According to r²SCAN, a neutral Zr vacancy in Zr3N4 [I-43d] (28-atom cell) has a net spin moment of the cell of 4 μB.